crystal & symmetry & case & theory & remark & surface energy [J/m2] \\
\hline
(10-10)-oriented NiTiSc surface & P-62m, No. 189 & d_slab = 3.6 Å & MS-B86bl & doubtful: it includes the strain energy of another functional's geometry & 1.84 \\